Simulation summary

Zn4B6O12S [I-43m, no. 217] by DFT (r2SCAN) -> piezoelectric stress coefficient e_33 maximized over crystal orientation 0.07 C/m², maximum longitudinal piezoelectric strain coefficient 0.4 pC/N, maximum shear piezoelectric charge constant 0.7 pC/N, hydrostatic charge coefficient d_h (absolute value) 0.0 pC/N, piezoelectric voltage constant g_33 maximized over crystal orientation 5.8 mV m/N, highest thickness coupling coefficient k_t² 0.0 %
Cu2MgSiSe4 [I-42m] by DFT (r2SCAN) -> piezoelectric stress coefficient e_33 maximized over crystal orientation 0.14 C/m², maximum longitudinal piezoelectric strain coefficient 1.9 pC/N, maximum shear piezoelectric charge constant 4.5 pC/N, hydrostatic charge coefficient d_h (absolute value) 0.0 pC/N, piezoelectric voltage constant g_33 maximized over crystal orientation 23.0 mV m/N, highest thickness coupling coefficient k_t² 0.2 %
Na2MnGeO4 [Pc, no. 7] by r2SCAN+U and HSE06 -> piezoelectric stress coefficient e_33 maximized over crystal orientation 0.90 C/m², maximum longitudinal piezoelectric strain coefficient 17.7 pC/N, maximum shear piezoelectric charge constant 24.7 pC/N, hydrostatic charge coefficient d_h (absolute value) 2.6 pC/N, piezoelectric voltage constant g_33 maximized over crystal orientation 226 mV m/N, highest thickness coupling coefficient k_t² 12.7 %
CuPt-ordered InGaP2 [R3m] by DFT (r2SCAN) -> piezoelectric stress coefficient e_33 maximized over crystal orientation 0.10 C/m², maximum longitudinal piezoelectric strain coefficient 1.0 pC/N, maximum shear piezoelectric charge constant 1.9 pC/N, hydrostatic charge coefficient d_h (absolute value) 0.1 pC/N, piezoelectric voltage constant g_33 maximized over crystal orientation 9.2 mV m/N, highest thickness coupling coefficient k_t² 0.1 %